Computed values

Formula; Case; Method; Remark; Result
wz-Al0.75Sc0.25N with a cation-site Y concentration of 16.7%; (0001) film, +2% epitaxial strain, one Al28Sc12Y8N48 SQS supercell, single-domain state; LDA; not checked against measurements; "C11 256 GPa; C12 145 GPa; C13 132 GPa; C33 149 GPa; C44 106 GPa"
polar o-Hf0.5Zr0.5O2 co-doped on the cation sublattice with Mg (3.12%) and W (3.12%); 0 GPa, Hf15Zr15MgWO64 quasirandom supercell, single configuration, single domain, 1-axis on the long axis, 3-axis on the polarization vector as defined from cubic fluorite; LDA; not checked against measurements; "C11 396 GPa; C22 395 GPa; C33 378 GPa; C23 132 GPa; C13 123 GPa; C12 160 GPa"